ScTeCl (Pmmn, orthorhombic)
functional: r2SCAN+rVV10 shifted to the HSE06 gap
calculated onset above band gap: 0.58 eV
onset of direct absorption at 10 per μm: 2.55 eV
direct absorption at 589 nm: 6.9 per μm
efficiency of an ideal solar cell 0.5 μm thick by direct absorption: 17.7 %